Calculated properties

PBE gives the (11-20) facet of HfTaO4 (space group R-3m) (film thickness 3.5 Å) a D(E) averaged from about 0.2 eV below to about 0.2 eV above E_F of 0.405 states/eV per atom.

GFN1-xTB (tight binding) predicts that an O_i⁰ center in titanium(IV) oxide (space group Imma) (30-atom simulation cell, +3% equibiaxial strain parallel to (100)) has a calculated width of the largest electronic gap close to E_F of 2.149 eV and a calculated occupied-unoccupied gap of 2.149 eV. Measurements on undoped TiO2 (phase not stated) find a band gap of 3.03 eV (0 K).

HSE06@PBE gives GeSiO4 (space group Cmmm) a calculated smallest direct gap of 5.047 eV.

r2SCAN gives a 2D sheet of lead monosulfide a hole effective mass m_h* harmonically averaged over directions of 0.193 m_e.

LDA gives a 2D sheet of Sn2SiGeSe6S2 (remark: doubtful: it includes the strain energy of another functional's geometry) a formation energy from the elements of -0.3 eV atom⁻¹.

PBEsol predicts that a V_Fe⁰ center (site 3 of 3) in Ba3TiFe2O9 (space group P-3m1) (30-atom supercell) has an average nearest-neighbor outward relaxation at the defect site of 0.136 angstrom and a maximum change in position of a host atom of 0.145 angstrom.

PET-OMat-S+D3(BJ) (machine-learned potential) gives Cd4SeS3 (space group P-43m) a ΔH_mix relative to CdS (F-43m) and CdSe (F-43m) of 3.980 meV per atom.

PBE gives a Ti_Zr⁰ center in ZrTiSi2 (space group Pmn2_1) (32-atom supercell) an average nearest-neighbor outward relaxation at the defect site of -0.044 angstrom and a maximum change in position of a host atom of 0.066 angstrom.

PBE predicts that the (101) surface of Ni2B (space group I4/mcm) (8.1 Å film) has a work function Φ of 4.8 eV.

PBE predicts that a Ni_Co⁰ center in NiCoSi4 (space group R-3m) (24-atom supercell) has a D(E) averaged from about 0.4 eV below to about 0.4 eV above E_F of 0.194 states/eV per atom.

PBE predicts that the (100) facet of TaNbC2 (space group C2/m) (film thickness 15.7 Å) (remark: doubtful) has a D(E) averaged from about 0.2 eV below to about 0.2 eV above E_F of 0.365 states/eV per atom.

HSE06@PBE predicts that a 2D sheet of SnPtS2Se2 (space group P2/m) (thickness of 2 layers) has an ionisation energy of 6.3 eV.